Crystal	Case	Method	Remark	Result
gas-phase silylation RhCp(CO)2 + SiH4 → Rh(SiH3)(CO)2 + CpH	-	PBE0-D3(BJ)//ωB97X-D3(BJ)	not checked against measurements; a lower saddle may exist	transition-state enthalpy at 298 K (relative to the separated reactants, singlet path, step 2 of 2) 117.1 kJ/mol
porous carbon-doped oxide (SiCOH) with a methyl-to-silicon ratio of 2:3 (Si27C18O45H54 supercell)	one HF molecule, at the bottleneck of one simulation cell, centered 2.25 Å from the nearest atom of the unperturbed glass, shortest guest–host contact F···H 2.40 Å	transition-state theory on r2SCAN+rVV10	not checked against measurements; the glass is a bond-switching model; may hold only below about 10^4 Pa; the top is approximate, as no saddle converged; uncertain by an order of magnitude or more; a real film may be far more permeable	log10 of the permeability in mol/(m s Pa) (that cell's, dilute gas, 25 °C) -9.1
gas-phase ion-pair formation e⁻ + AlMeI → AlMe⁺ + I⁻ + e⁻	-	r2SCAN-D4//ωB97X-D3(BJ)	not checked against measurements	thermochemical threshold energy at 0 K 7.06 eV
the reaction Ta(HI)NI2* → TaNI2* + HI* on N-terminated ε-TaN(10-11)	-	harmonic transition-state theory on optB88-vdW//rev-vdW-DF2	the same calculation in rev-vdW-DF2 missed its lab check on barriers; the saddle is mainly another motion than the bond's breaking; further bonds break past the saddle	log10 of the forward rate constant in s⁻¹ (200 °C) 9.0; log10 of the forward rate constant in s⁻¹ (300 °C) 9.6; log10 of the forward rate constant in s⁻¹ (400 °C) 10.0; log10 of the backward rate constant in s⁻¹ (300 °C, per site at unit coverages) 4.0
the Al vacancy on Al/Zr-terminated L12 Al3Zr(111)	ideal cut	r2SCAN meta-GGA	not checked against measurements	Vineyard attempt frequency 11 THz; magnitude of the saddle's imaginary frequency 3.7 THz
[Pt(OH)6]²⁻ in aqueous solution	octahedral, S = 0	ωB97M-V/SMD//B3LYP-D4 with no outer waters	-	intrinsic atomic orbital charge on Pt 1.72 e; mean intrinsic atomic orbital charge per hydroxide ligand -0.62 e; intrinsic atomic orbital charge on the most positive H 0.368 e
H-terminated Si(001)-(2×1) under +1.5% in-plane strain	reaction Ge2H6(g) + H* → GeH3* + GeH4(g) (exchange with a surface group; the molecule's Ge atom gives one of its own H atoms to the leaving group, and takes the surface's) at a surface Si atom, in-plane supercell area 2.44 nm²	HSE06-D3(BJ)//r2SCAN+rVV10	not checked against measurements	activation barrier (from the adsorbed state) 1.71 eV; transition-state energy (relative to the separated reactants) 1.15 eV; reverse barrier (from the adsorbed products) 1.74 eV; overall barrier (largest rise from any state to a later one, desorption included) 1.71 eV
2-cation-layer free-standing (0001) slab of hexagonal wurtzite ZnO (P63mc)	adsorption of OH⁻ at the positive polar face and H⁺ at the opposite face, each at an areal density of 2 per 36 Å², 2×2 cell	r2SCAN+rVV10	not checked against measurements	mean cation Bader charge in cation layer 1 (counted from the polarization's positive face) 1.29 e; mean cation Bader charge in cation layer 2 (counted from the polarization's positive face) 1.27 e